Computed values

crystal; system; functional; result
pair of neutral As and Ir atoms in vacuum; lowest electronic state found, spin-unrestricted; scalar-relativistic r2SCAN; "expectation value of the S² operator with the atoms 0.8 Å apart 2.01; expectation value of the S² operator with the atoms 0.9 Å apart 2.01; expectation value of the S² operator with the atoms 1 Å apart 2.02; expectation value of the S² operator with the atoms 1.1 Å apart 2.01; expectation value of the S² operator with the atoms 1.2 Å apart 0.00; expectation value of the S² operator with the atoms 1.3 Å apart 0.00"
an isolated pair of neutral Zn and Ga atoms; lowest electronic state found, spin-unrestricted; scalar-relativistic r2SCAN; "expectation value of the S² operator with the atoms 0.6 Å apart 0.75; expectation value of the S² operator with the atoms 0.7 Å apart 0.76; expectation value of the S² operator with the atoms 0.8 Å apart 0.76; expectation value of the S² operator with the atoms 0.9 Å apart 3.75; expectation value of the S² operator with the atoms 1 Å apart 3.75; expectation value of the S² operator with the atoms 1.1 Å apart 3.76"
pair of neutral Mo and Sn atoms in vacuum; lowest electronic state found, spin-unrestricted; scalar-relativistic r2SCAN; "expectation value of the S² operator with the atoms 1.4 Å apart 2.02; expectation value of the S² operator with the atoms 1.5 Å apart 6.07; expectation value of the S² operator with the atoms 1.6 Å apart 6.07; expectation value of the S² operator with the atoms 1.8 Å apart 6.12; expectation value of the S² operator with the atoms 2 Å apart 6.24; expectation value of the S² operator with the atoms 2.2 Å apart 6.51"
isolated neutral Pd–Pd atom pair; lowest electronic state found, spin-unrestricted; scalar-relativistic r2SCAN; "expectation value of the S² operator with the atoms 1.4 Å apart 2.01; expectation value of the S² operator with the atoms 1.5 Å apart 0.00; expectation value of the S² operator with the atoms 1.6 Å apart 0.00; expectation value of the S² operator with the atoms 1.8 Å apart 2.01; expectation value of the S² operator with the atoms 2 Å apart 2.01; expectation value of the S² operator with the atoms 2.2 Å apart 2.00"
pair of neutral Ge and Ag atoms in vacuum; lowest electronic state found, spin-unrestricted; scalar-relativistic r2SCAN; "expectation value of the S² operator with the atoms 0.3 Å apart 3.76; expectation value of the S² operator with the atoms 0.35 Å apart 0.75; expectation value of the S² operator with the atoms 0.4 Å apart 0.75; expectation value of the S² operator with the atoms 0.45 Å apart 0.76; expectation value of the S² operator with the atoms 0.5 Å apart 0.76; expectation value of the S² operator with the atoms 0.6 Å apart 0.76"
pair of neutral V and W atoms in vacuum; lowest electronic state found, spin-unrestricted; scalar-relativistic r2SCAN; "expectation value of the S² operator with the atoms 1.3 Å apart 0.75; expectation value of the S² operator with the atoms 1.4 Å apart 0.75; expectation value of the S² operator with the atoms 1.5 Å apart 0.76; expectation value of the S² operator with the atoms 1.6 Å apart 0.76; expectation value of the S² operator with the atoms 1.8 Å apart 1.37; expectation value of the S² operator with the atoms 2 Å apart 2.25"
an isolated pair of neutral Ar and Mn atoms; lowest electronic state found, spin-unrestricted; scalar-relativistic r2SCAN; "expectation value of the S² operator with the atoms 3 Å apart 8.78; expectation value of the S² operator with the atoms 3.25 Å apart 8.78; expectation value of the S² operator with the atoms 3.5 Å apart 8.78"
pair of neutral Mn and Zn atoms in vacuum; lowest electronic state found, spin-unrestricted; scalar-relativistic r2SCAN; "expectation value of the S² operator with the atoms 1.2 Å apart 1.00; expectation value of the S² operator with the atoms 1.3 Å apart 4.27; expectation value of the S² operator with the atoms 1.4 Å apart 4.32; expectation value of the S² operator with the atoms 1.5 Å apart 4.33; expectation value of the S² operator with the atoms 1.6 Å apart 8.94; expectation value of the S² operator with the atoms 1.8 Å apart 8.98"
pair of neutral Ne and Zr atoms in vacuum; lowest electronic state found, spin-unrestricted; scalar-relativistic r2SCAN; "expectation value of the S² operator with the atoms 0.2 Å apart 0.00; expectation value of the S² operator with the atoms 0.25 Å apart 0.00; expectation value of the S² operator with the atoms 0.3 Å apart 0.00; expectation value of the S² operator with the atoms 0.35 Å apart 0.00; expectation value of the S² operator with the atoms 0.4 Å apart 0.00; expectation value of the S² operator with the atoms 0.45 Å apart 0.00"
an isolated pair of neutral Cu and Ge atoms; lowest electronic state found, spin-unrestricted; scalar-relativistic r2SCAN; "expectation value of the S² operator with the atoms 0.6 Å apart 0.75; expectation value of the S² operator with the atoms 0.7 Å apart 0.76; expectation value of the S² operator with the atoms 0.8 Å apart 0.76; expectation value of the S² operator with the atoms 0.9 Å apart 0.99; expectation value of the S² operator with the atoms 1 Å apart 3.76; expectation value of the S² operator with the atoms 1.1 Å apart 3.76"
an isolated pair of neutral K and Cd atoms; lowest electronic state found, spin-unrestricted; scalar-relativistic r2SCAN; "expectation value of the S² operator with the atoms 0.6 Å apart 1.15; expectation value of the S² operator with the atoms 0.7 Å apart 0.76; expectation value of the S² operator with the atoms 0.8 Å apart 0.76; expectation value of the S² operator with the atoms 0.9 Å apart 0.76; expectation value of the S² operator with the atoms 1 Å apart 0.76; expectation value of the S² operator with the atoms 1.1 Å apart 0.76"
pair of neutral Cl and Nb atoms in vacuum; lowest electronic state found, spin-unrestricted; scalar-relativistic r2SCAN; "expectation value of the S² operator with the atoms 0.6 Å apart 2.00; expectation value of the S² operator with the atoms 0.7 Å apart 2.00; expectation value of the S² operator with the atoms 0.8 Å apart 2.01; expectation value of the S² operator with the atoms 0.9 Å apart 2.01; expectation value of the S² operator with the atoms 1 Å apart 0.00; expectation value of the S² operator with the atoms 1.1 Å apart 2.01"
pair of neutral B and Ga atoms in vacuum; lowest electronic state found, spin-unrestricted; scalar-relativistic r2SCAN; "expectation value of the S² operator with the atoms 0.8 Å apart 2.01; expectation value of the S² operator with the atoms 0.9 Å apart 2.01; expectation value of the S² operator with the atoms 1 Å apart 2.01; expectation value of the S² operator with the atoms 1.1 Å apart 2.01; expectation value of the S² operator with the atoms 1.2 Å apart 2.01; expectation value of the S² operator with the atoms 1.3 Å apart 2.07"
pair of neutral Pd and Ag atoms in vacuum; lowest electronic state found, spin-unrestricted; scalar-relativistic r2SCAN; "expectation value of the S² operator with the atoms 0.35 Å apart 3.80; expectation value of the S² operator with the atoms 0.4 Å apart 8.78; expectation value of the S² operator with the atoms 0.45 Å apart 8.85; expectation value of the S² operator with the atoms 0.5 Å apart 8.77; expectation value of the S² operator with the atoms 0.6 Å apart 0.76; expectation value of the S² operator with the atoms 0.7 Å apart 0.76"
pair of neutral K and Hf atoms in vacuum; lowest electronic state found, spin-unrestricted; scalar-relativistic r2SCAN; "expectation value of the S² operator with the atoms 2.2 Å apart 3.80; expectation value of the S² operator with the atoms 2.4 Å apart 3.82; expectation value of the S² operator with the atoms 2.6 Å apart 3.84; expectation value of the S² operator with the atoms 2.8 Å apart 3.84; expectation value of the S² operator with the atoms 3 Å apart 3.84"
pair of neutral He and Ni atoms in vacuum; lowest electronic state found, spin-unrestricted; scalar-relativistic r2SCAN; "expectation value of the S² operator with the atoms 0.6 Å apart 0.00; expectation value of the S² operator with the atoms 0.7 Å apart 0.00; expectation value of the S² operator with the atoms 0.8 Å apart 0.00; expectation value of the S² operator with the atoms 0.9 Å apart 0.00; expectation value of the S² operator with the atoms 1 Å apart 0.00; expectation value of the S² operator with the atoms 1.1 Å apart 0.00"
an isolated pair of neutral Na and Mo atoms; lowest electronic state found, spin-unrestricted; scalar-relativistic r2SCAN; "expectation value of the S² operator with the atoms 1.1 Å apart 3.83; expectation value of the S² operator with the atoms 1.2 Å apart 3.82; expectation value of the S² operator with the atoms 1.3 Å apart 3.81; expectation value of the S² operator with the atoms 1.4 Å apart 3.89; expectation value of the S² operator with the atoms 1.5 Å apart 3.93; expectation value of the S² operator with the atoms 1.6 Å apart 8.91"
pair of neutral F and S atoms in vacuum; lowest electronic state found, spin-unrestricted; scalar-relativistic r2SCAN; "expectation value of the S² operator with the atoms 0.8 Å apart 0.76; expectation value of the S² operator with the atoms 0.9 Å apart 0.76; expectation value of the S² operator with the atoms 1 Å apart 0.76; expectation value of the S² operator with the atoms 1.1 Å apart 0.76; expectation value of the S² operator with the atoms 1.2 Å apart 0.76; expectation value of the S² operator with the atoms 1.3 Å apart 0.76"
an isolated pair of neutral Cd and Cs atoms; lowest electronic state found, spin-unrestricted; scalar-relativistic r2SCAN; "expectation value of the S² operator with the atoms 0.8 Å apart 3.77; expectation value of the S² operator with the atoms 0.9 Å apart 0.76; expectation value of the S² operator with the atoms 1 Å apart 0.77; expectation value of the S² operator with the atoms 1.1 Å apart 0.77; expectation value of the S² operator with the atoms 1.2 Å apart 0.76; expectation value of the S² operator with the atoms 1.3 Å apart 0.76"
an isolated pair of neutral P and As atoms; lowest electronic state found, spin-unrestricted; scalar-relativistic r2SCAN; "expectation value of the S² operator with the atoms 1.8 Å apart 0.00; expectation value of the S² operator with the atoms 2 Å apart 0.00"
pair of neutral Sn and Hf atoms in vacuum; lowest electronic state found, spin-unrestricted; scalar-relativistic r2SCAN; "expectation value of the S² operator with the atoms 0.4 Å apart 0.00; expectation value of the S² operator with the atoms 0.45 Å apart 0.00; expectation value of the S² operator with the atoms 0.5 Å apart 2.01; expectation value of the S² operator with the atoms 0.6 Å apart 2.03; expectation value of the S² operator with the atoms 0.7 Å apart 2.02; expectation value of the S² operator with the atoms 0.8 Å apart 2.02"
pair of neutral H and In atoms in vacuum; lowest electronic state found, spin-unrestricted; scalar-relativistic r2SCAN; "expectation value of the S² operator with the atoms 0.6 Å apart 2.00; expectation value of the S² operator with the atoms 0.7 Å apart 2.00; expectation value of the S² operator with the atoms 0.8 Å apart 2.00; expectation value of the S² operator with the atoms 0.9 Å apart 0.00; expectation value of the S² operator with the atoms 1 Å apart 0.00; expectation value of the S² operator with the atoms 1.1 Å apart 0.00"
an isolated pair of neutral Be and Si atoms; lowest electronic state found, spin-unrestricted; scalar-relativistic r2SCAN; "expectation value of the S² operator with the atoms 0.25 Å apart 0.00; expectation value of the S² operator with the atoms 0.3 Å apart 2.01; expectation value of the S² operator with the atoms 0.35 Å apart 2.01; expectation value of the S² operator with the atoms 0.4 Å apart 2.01; expectation value of the S² operator with the atoms 0.45 Å apart 2.01; expectation value of the S² operator with the atoms 0.5 Å apart 2.01"
pair of neutral Fe and Lu atoms in vacuum; lowest electronic state found, spin-unrestricted; scalar-relativistic r2SCAN; "expectation value of the S² operator with the atoms 1.3 Å apart 0.76; expectation value of the S² operator with the atoms 1.4 Å apart 0.76; expectation value of the S² operator with the atoms 1.5 Å apart 0.76; expectation value of the S² operator with the atoms 1.6 Å apart 0.77; expectation value of the S² operator with the atoms 1.8 Å apart 1.03; expectation value of the S² operator with the atoms 2 Å apart 1.25"
pair of neutral Cr and Se atoms in vacuum; lowest electronic state found, spin-unrestricted; scalar-relativistic r2SCAN; expectation value of the S² operator with the atoms 2 Å apart 6.30
pair of neutral S and Co atoms in vacuum; lowest electronic state found, spin-unrestricted; scalar-relativistic r2SCAN; "expectation value of the S² operator with the atoms 1.1 Å apart 3.76; expectation value of the S² operator with the atoms 1.2 Å apart 3.76; expectation value of the S² operator with the atoms 1.3 Å apart 3.76; expectation value of the S² operator with the atoms 1.4 Å apart 3.77; expectation value of the S² operator with the atoms 1.5 Å apart 3.77; expectation value of the S² operator with the atoms 1.6 Å apart 3.77"
pair of neutral In and Xe atoms in vacuum; lowest electronic state found, spin-unrestricted; scalar-relativistic r2SCAN; "expectation value of the S² operator with the atoms 0.35 Å apart 0.75; expectation value of the S² operator with the atoms 0.4 Å apart 0.75; expectation value of the S² operator with the atoms 0.45 Å apart 0.75; expectation value of the S² operator with the atoms 0.5 Å apart 0.76; expectation value of the S² operator with the atoms 0.6 Å apart 1.91; expectation value of the S² operator with the atoms 0.7 Å apart 8.75"
pair of neutral Be and Ir atoms in vacuum; lowest electronic state found, spin-unrestricted; scalar-relativistic r2SCAN; "expectation value of the S² operator with the atoms 1 Å apart 0.75; expectation value of the S² operator with the atoms 1.1 Å apart 0.75; expectation value of the S² operator with the atoms 1.2 Å apart 0.77; expectation value of the S² operator with the atoms 1.3 Å apart 0.79; expectation value of the S² operator with the atoms 1.4 Å apart 0.81; expectation value of the S² operator with the atoms 1.5 Å apart 0.85"
pair of neutral B and Cr atoms in vacuum; lowest electronic state found, spin-unrestricted; scalar-relativistic r2SCAN; "expectation value of the S² operator with the atoms 0.35 Å apart 0.75; expectation value of the S² operator with the atoms 0.4 Å apart 0.75; expectation value of the S² operator with the atoms 0.45 Å apart 0.75; expectation value of the S² operator with the atoms 0.5 Å apart 0.75; expectation value of the S² operator with the atoms 0.6 Å apart 3.75; expectation value of the S² operator with the atoms 0.7 Å apart 3.76"
pair of neutral Rb and In atoms in vacuum; lowest electronic state found, spin-unrestricted; scalar-relativistic r2SCAN; "expectation value of the S² operator with the atoms 1.3 Å apart 2.01; expectation value of the S² operator with the atoms 1.4 Å apart 2.01; expectation value of the S² operator with the atoms 1.5 Å apart 2.01; expectation value of the S² operator with the atoms 1.6 Å apart 2.01; expectation value of the S² operator with the atoms 1.8 Å apart 2.01; expectation value of the S² operator with the atoms 2 Å apart 2.01"
pair of neutral Kr and Hf atoms in vacuum; lowest electronic state found, spin-unrestricted; scalar-relativistic r2SCAN; "expectation value of the S² operator with the atoms 2.4 Å apart 2.22; expectation value of the S² operator with the atoms 2.6 Å apart 2.10; expectation value of the S² operator with the atoms 2.8 Å apart 2.11; expectation value of the S² operator with the atoms 3 Å apart 2.11; expectation value of the S² operator with the atoms 3.25 Å apart 2.12; expectation value of the S² operator with the atoms 3.5 Å apart 2.12"
pair of neutral Ir and Au atoms in vacuum; lowest electronic state found, spin-unrestricted; scalar-relativistic r2SCAN; "expectation value of the S² operator with the atoms 0.45 Å apart 2.01; expectation value of the S² operator with the atoms 0.5 Å apart 0.00; expectation value of the S² operator with the atoms 0.6 Å apart 0.74; expectation value of the S² operator with the atoms 0.7 Å apart 0.79; expectation value of the S² operator with the atoms 0.8 Å apart 2.01; expectation value of the S² operator with the atoms 0.9 Å apart 2.01"